Calculated properties

Q: What does RPBE//r2SCAN+rVV10 give for bare buckled-dimer Ge(100), p(2×2) cell, following hydrogen adsorption to 1.6 × 10¹⁴ cm⁻² (lateral cell area of 1.28 nm²) (remark: r2SCAN+rVV10 missed its lab check on level shifts)?
A: The shift of the vacuum level from the unmodified surface (against the potential deep in the slab) is 0.00 eV.

Q: What does rev-vdW-DF2//r2SCAN+rVV10 give for HF-adsorbed Si(100) (θ = 5.1 HF/nm², clean starting surface: p(2×2), buckled dimers) (lateral cell area of 1.18 nm²) (remark: a rebuilt layer, which a real surface needn't reach; r2SCAN+rVV10 missed its lab check on level shifts)?
A: The shift of the vacuum level from the unmodified surface (against the potential deep in the slab) is 0.30 eV.

Task: estimate the r2SCAN+rVV10 result for OH-covered m-HfO2(001) with 7.6 nm⁻² bridge-bonded OH, after one-for-one Br-for-OH exchange of 3.8 OH nm⁻² (lateral cell area of 1.05 nm²).
Answer: shift of the vacuum level from the unmodified surface (against the potential deep in the slab) 1.08 eV

Task: estimate the rev-vdW-DF2//r2SCAN+rVV10 result for hydroxylated β-Ga2O3(010), with 5.8 terminal OH and 5.8 bridging OH per nm², after replacing 0.7 OH per nm² by Cl (1.37 nm² cell).
Answer: shift of the vacuum level from the unmodified surface (against the potential deep in the slab) 0.31 eV

Q: What does r2SCAN+rVV10 give for β-Si3N4(0001) (6.0 NH2/nm², 6.0 NH/nm²) after Cl substitution of 4.0 NH2/nm² (lateral cell area of 1.50 nm²)?
A: The shift of the vacuum level from the unmodified surface (against the potential deep in the slab) is 1.58 eV.

Q: What does HSE06//r2SCAN+rVV10 give for initially bare anatase TiO2(101), after replacing 1.7 O per nm² by S (lateral cell area of 1.16 nm²)?
A: The shift of the vacuum level from the unmodified surface (against the potential deep in the slab) is 0.35 eV.

Task: estimate the HSE06//r2SCAN+rVV10 result for initially bare α-quartz SiO2(0001), closed by siloxane bridges, after replacing 7.0 O per nm² by 2 F each (1.44 nm² cell) (remark: a rebuilt layer, which a real surface needn't reach).
Answer: shift of the vacuum level from the unmodified surface (against the potential deep in the slab) 0.65 eV

Q: What does RPBE//r2SCAN+rVV10 give for (100)-(2×1) Si0.5Ge0.5 with a single H on each dimer atom, after trading 6.5 H per nm² for F (lateral cell area of 1.23 nm²) (remark: a rebuilt layer, which a real surface needn't reach; one random arrangement of the alloy; r2SCAN+rVV10 missed its lab check on level shifts)?
A: The shift of the vacuum level from the unmodified surface (against the potential deep in the slab) is 0.98 eV.

Task: estimate the HSE06//r2SCAN+rVV10 result for H-adsorbed AlN(10-10) (θ = 6.5 H/nm², initially adsorbate-free surface) (lateral cell area of 0.93 nm²).
Answer: shift of the vacuum level from the unmodified surface (against the potential deep in the slab) 0.66 eV

Task: estimate the RPBE//r2SCAN+rVV10 result for (0001)-oriented α-Al2O3 with 7.3 HCl/nm² adsorbed on a previously adsorbate-free surface (lateral cell area of 1.37 nm²) (remark: a rebuilt layer, which a real surface needn't reach).
Answer: shift of the vacuum level from the unmodified surface (against the potential deep in the slab) 2.49 eV

Task: estimate the rev-vdW-DF2//r2SCAN+rVV10 result for ZrO2(-111) (monoclinic, initially bare) after O → S substitution at 3.0 nm⁻² (lateral cell area of 1.33 nm²).
Answer: shift of the vacuum level from the unmodified surface (against the potential deep in the slab) 0.84 eV

Task: estimate the HSE06//r2SCAN+rVV10 result for HBr-treated ZnO(10-10) (wurtzite, bare before treatment, 3.0 molecules adsorbed per nm²) (lateral cell area of 1.34 nm²).
Answer: shift of the vacuum level from the unmodified surface (against the potential deep in the slab) 0.49 eV

Task: estimate the RPBE//r2SCAN+rVV10 result for initially bare (100)-oriented MgO after a surface uptake of 11.4 × 10¹⁴ HF/cm² (lateral cell area of 1.41 nm²) (remark: a rebuilt layer, which a real surface needn't reach).
Answer: shift of the vacuum level from the unmodified surface (against the potential deep in the slab) 0.09 eV

Task: estimate the rev-vdW-DF2//r2SCAN+rVV10 result for initially bare bixbyite-type In2O3(111) after O → 2 F exchange at 3.4 O sites per nm² (lateral cell area of 1.78 nm²) (remark: a rebuilt layer, which a real surface needn't reach).
Answer: shift of the vacuum level from the unmodified surface (against the potential deep in the slab) 0.60 eV

Task: estimate the rev-vdW-DF2//r2SCAN+rVV10 result for initially bare amorphous InGaZnO4, after replacing 0.9 O per nm² by S (1.16 nm² cell) (remark: one patch of a glass that a learned potential made).
Answer: shift of the vacuum level from the unmodified surface (against the potential deep in the slab) 0.07 eV

Q: What does r2SCAN+rVV10 give for hydroxylated rutile SnO2(110), with 4.7 terminal OH and 4.7 bridging OH per nm², after replacing 9.3 OH per nm² by F (lateral cell area of 1.29 nm²) (remark: sensitive to the slab's thickness)?
A: The shift of the vacuum level from the unmodified surface (against the potential deep in the slab) is 2.54 eV.